{"formula": "hafnium tin selenide (HfSnSe₄)", "sg": "P-1", "xc": "rVV10", "electronic DOS in a window of about ±0.4 eV centered on the Fermi energy [states/eV per atom]": 0.395}
{"formula": "La₂SbSe", "sg": "Imma", "xc": "mTASK", "electronic DOS in a window of about ±0.4 eV centered on the Fermi energy [states/eV per atom]": 0.365}
{"formula": "uranium gold antimonide (UAuSb₂)", "sg": "P4/nmm", "case": "(001) biaxial strain, ε∥ = +3%, ε⊥ = 0", "xc": "HSEsol", "electronic DOS in a window of about ±0.4 eV centered on the Fermi energy [states/eV per atom]": 0.489}
{"formula": "Sr3MnBi2O9", "sg": "P-3m1", "xc": "HSE06", "electronic DOS in a window of about ±0.4 eV centered on the Fermi energy [states/eV per atom]": 0.070, "spin polarization near EF [%]": 10.21, "maximum local spin moment [μB]": 3.094}